Calculated properties

revPBE predicts that wurtzite SiC (initial structure: wurtzite) (remark: doubtful: it includes the strain energy of another functional's geometry) has a ΔE (vs. P3m1 phase) of 3.53 meV atom⁻¹. WC gives 2H-Si0.5Ge0.5 (remark: doubtful: it includes the strain energy of another functional's geometry) a ΔE (vs. P3m1 phase) of 11.53 meV atom⁻¹.